Task: estimate the HSE06 result for Ru substituting for Ti in Ti2AlC MAX phase in P63/mmc (1 in 16).
Answer: electronic DOS in a window of about ±0.4 eV centered on the Fermi energy 0.317 states/eV per atom